| Formula | Symmetry | System | Functional | Result |
|---|---|---|---|---|
| ordered Ga₀.₅Al₀.₅N | No. 8 | +2.25% uniaxial strain along [100] | DFT (r2SCAN) | energy relative to the unstrained structure 5.200 meV/atom; uniaxial stress (tension positive) 6.802 GPa |
| MgO₄SiZn | No. 36 | - | LC-ωPBE | theoretical band-gap energy 10.8 eV |